Task: estimate the r²SCAN-D4/SMD//B3LYP-D4 result for the aqueous cleavage of the Si-O bond of Si(OH)3-OSi(OH)F2 (a cluster model of SiO2) by HF2⁻ (3 further explicit waters, etchant at 1 mol/L, associative path) (remark: this method missed its lab check).
Answer: ΔG of the reactant complex vs. separated reactants (25 °C) -19.2 kJ mol⁻¹, relative Gibbs energy of TS1 (Si-F formation, 25 °C, separated reactants taken as zero) 15.7 kJ mol⁻¹, G_rel of the intermediate (adduct, 25 °C, separated reactants as reference) -4.6 kJ mol⁻¹, ΔG(TS2, Si–O cleavage + H transfer) vs. separated reactants at 25 °C 19.0 kJ mol⁻¹ and product-complex free energy at 25 °C, referenced to the free reactants -28.4 kJ mol⁻¹

Q: What does a mean-field microkinetic model on optB88-vdW//rev-vdW-DF2 (worse than guessing on published processes) give for thermal ALD of RuAl on Al-terminated RuAl(100) using Ru(CO)₅ and then Al(CH₃)₃ (doses: 10 Pa for 2 s then 100 Pa for 10 s, with 5 s purges) (remark: this model missed its lab check; growth from the precursor alone may be false; the model has no sink for the precursor's carbon, so any that stays limits growth; no growth of RuAl, with solid C favoured; that may be false, as this functional puts deposition too far uphill)?
A: The net per-cycle Al growth at 100 °C is 0.00 atoms/nm², the net per-cycle Ru growth at 100 °C is 0.00 atoms/nm², the net per-cycle Al growth at 200 °C is 0.00 atoms/nm² and the net per-cycle Ru growth at 200 °C is 0.00 atoms/nm².

Q: What does r²SCAN give for an In atom (neighbours O at 2.08, 2.12, 2.12, 2.14 and 2.57 Å; nearest metal Zn at 3.08 Å; 4.21 Å from the defect) at an O vacancy (charge +1; the missing O was bonded to 1 In, 1 Ga and 2 Zn; nearest metals Zn at 1.7 Å, Zn at 2.0 Å, In at 2.3 Å, Ga at 2.9 Å and Ga at 3.7 Å) in non-crystalline In–Ga–Zn oxide with [In]:[Ga]:[Zn] = 1:1:2 (remark: not checked against measurements; a learned potential made the glass; this method's Ga and In couplings were 30 to 70% too small in two measured radicals; the isotropic part lacks core polarization; this form is never the stable one in HSE06)?
A: The isotropic hyperfine constant A_iso of ¹¹⁵In is 83.9 MHz, the ¹¹⁵In A-tensor principal value (smallest by absolute value) is 82.7 MHz, the ¹¹⁵In HFCC (intermediate-magnitude principal component) is 83.0 MHz and the strongest principal hyperfine coupling to the indium-115 nucleus is 85.9 MHz.

Q: What does r²SCAN give for polar orthorhombic (Pca21) Hf0.5Zr0.5O2 with Lu on 6.25% of the cation sites and compensating vacancies on 1.56% of the O sites ((001) film at -2% biaxial strain, one quasi-random Hf15Zr15Lu2O63 cell) (remark: not checked against measurements)?
A: The lattice constant a is 5.166 angstrom, the lattice constant b is 4.960 angstrom and the cell parameter c is 5.168 angstrom.

Q: What does CCSD(T)//ωB97X-D3(BJ) give for the gas-phase ion-pair formation e⁻ + SiH3(SMe) → SiH2(SMe)⁺ + H⁻ + e⁻ (remark: not checked against measurements)?
A: The 0 K thermochemical limit for the reaction is 10.03 eV.

Q: What does LAK on r²SCAN geometries give for a Zn atom (bonded to 4 O; 3.17 Å from the defect) at interstitial H (charge -1; as a hydroxyl; nearest metals Zn at 2.3 Å, Zn at 2.5 Å, Ga at 2.6 Å, Zn at 2.6 Å and Ga at 2.7 Å) in amorphous InGaZnO₄ (a-InGaZnO₄) (remark: such values missed their lab check; a learned potential made the glass; metals trap two of the electrons, and in HSE06 such forms are almost never as stable as charge +1)?
A: The ⁶⁷Zn NMR quadrupolar coupling parameter C_Q is 22.3 MHz.

Q: What does HSE06-D3(BJ)//r²SCAN+rVV10 give for the reaction O-Si(SiCl3)Cl2* + H2O → O-Si(SiCl3)Cl(OH)* + HCl (co-reactant's ligand exchange; following O-H* + Si2Cl6 → O-Si(SiCl3)Cl2* + HCl; the grafted Si is bonded to one O of the surface; SiCl3 = trichlorosilyl) on hydroxylated α-cristobalite SiO₂(101) with 4.9 single silanols per nm² (A = 1.63 nm² per surface cell) (remark: not checked against measurements)?
A: The binding energy before reaction (negative if bound) is -0.59 eV, the reaction energy after desorption of the gaseous product, relative to the separated reactants is -0.22 eV, the E_rxn with the gaseous product still adsorbed, relative to the separated reactants is -0.63 eV and the energy required to desorb the gaseous product is 0.42 eV.

Task: estimate the r²SCAN result for polar orthorhombic (Pca21) HfO₂ with Ce on 6.25% of the cation sites (coherent with the (001) plane of the polar phase at -2% biaxial strain, in its own most stable orientation, one SQS supercell (Hf₃₀Ce₂O₆₄)) (remark: not checked against measurements).
Answer: smallest of the three pseudocubic lattice parameters 4.957 angstrom, bpc (apc ≤ bpc ≤ cpc) 5.163 angstrom and longest pseudocubic lattice parameter 5.288 angstrom

Task: estimate the harmonic transition-state theory on r²SCAN+rVV10//rev-vdW-DF2 result for the reaction Ru(C2H5)Cp(CO)2* + O* → Ru(C2H4)Cp(CO)2* + OH* on Ru(0001) precovered with 5.0 O per nm² (in-plane cell area 1.59 nm²) (remark: the same calculation in rev-vdW-DF2 missed its lab check on clean surfaces' barriers; may be too fast, as any rise to the separated fragments isn't counted).
Answer: 200 °C forward rate constant per site at unit coverages, log10(k/s⁻¹) -3.1, 300 °C forward rate constant per site at unit coverages, log10(k/s⁻¹) -0.4 and 400 °C forward rate constant per site at unit coverages, log10(k/s⁻¹) 1.4

Task: estimate the harmonic transition-state theory on RPBE//rev-vdW-DF2 result for the reaction Al(CH3CH(CH2)CH3)(CH3)* → Al(CH3CH(CH2)CH3)* + CH3* on Al-terminated γ-TiAl(110).
Answer: log₁₀ of the forward rate constant kf (s⁻¹) at 200 °C 12.7, log₁₀ of the forward rate constant kf (s⁻¹) at 300 °C 12.7, log₁₀ of the forward rate constant kf (s⁻¹) at 400 °C 12.7 and log10 of the backward rate constant in site⁻¹ s⁻¹ at 300 °C and unit coverages 9.9

Q: What does transition-state theory on rev-vdW-DF2//r²SCAN+rVV10 give for the reaction C4H12NOSi* + H* → C4H13NOSi at a full inhibitor layer of bis(dimethylamino)dimethylsilane (bound by SiMe2(NMe2)2 + H* → SiC4H12N* + C2H7N; 1.4 per nm²) on Cu₂O(100) model of the Cu native oxide, with 5.6 bridging OH sites per nm² (A = 1.43 nm² per cell) (remark: r2SCAN+rVV10 missed its lab check on layers' densities and losses; a higher saddle may lie on the way; the saddle may be that of another motion)?
A: The forward activation energy from the Arrhenius equation at 250 °C is 2.00 eV, the log10(kf/s⁻¹) at 250 °C is -6.8 and the lg(k_rev/s⁻¹), T = 250 °C is 11.3.

Q: What does PBEsol give for LaLuO₃ with the perovskite structure (biaxially strained (001) film, ε = -1%, space group P21/m, pseudo-cubic frame with a ≤ b) (remark: not checked against measurements)?
A: The a is 4.096 angstrom, the lattice parameter b is 4.096 angstrom, the unit-cell edge length c is 4.174 angstrom, the cell volume divided by the number of formula units is 70.01 Å3, the mean angle subtended at a shared anion by adjacent octahedral cations is 142.3 ° and the max. cell-angle deviation from 90° is 1.7 °.

Task: estimate the r²SCAN result for an O atom (bonded to 1 In and 2 Ga; 2.86 Å from the defect) at an O vacancy (charge +2; the missing O was bonded to 2 In, 1 Ga and 1 Zn; nearest metals Ga at 2.1 Å, In at 2.3 Å, Zn at 2.5 Å, In at 2.7 Å and Ga at 3.6 Å) in non-crystalline In–Ga–Zn oxide with [In]:[Ga]:[Zn] = 1:3:2 (remark: such values missed their lab check; a learned potential made the glass; includes a lasting rearrangement of the glass).
Answer: ¹⁷O C_Q 4.78 MHz and electric-field-gradient (EFG) asymmetry η 0.35

Q: What does PBEsol ΔSCF on r²SCAN+rVV10 geometries give for an Al atom (bonded to 3 Cl, and to O of the surface) of intact adsorbed AlCl3 on a-HfO₂ (6.7 OH/nm²) (adsorption density 0.84 nm⁻²) (remark: not checked against measurements; one small patch, and a learned potential made the glass; a bond of the surface opens)?
A: The Al 2p3/2 binding energy shift relative to Al bonded to 3 Cl in gas-phase AlCl₃ is -3.16 eV.

Q: What does a collision-limit estimate on PBE0-D3(BJ) give for the gas-phase reaction MoO2Cl2(NHMe2) → MoO2Cl2 + HNMe2 (remark: not checked against measurements)?
A: The common logarithm of an upper bound on the high-pressure-limit rate constant in s⁻¹ at 200 °C is 9.2, the common logarithm of an upper bound on the high-pressure-limit rate constant in s⁻¹ at 300 °C is 10.8 and the common logarithm of an upper bound on the high-pressure-limit rate constant in s⁻¹ at 400 °C is 12.0.

Q: What does r²SCAN+rVV10 give for single Hf atom on unsupported 1H-phase WS₂ monolayer with a W vacancy and three of the S atoms bonded to it also missing, cut from the upper face (at the site where it settles coming from above) (remark: this method missed its lab check)?
A: The height above the mid-plane of the sheet is -0.13 angstrom.